According to r2SCAN+U+rVV10, Mn7As10O18Cl8 in P-1, triclinic has a shear modulus of 11 GPa and a Young's modulus of 29 GPa.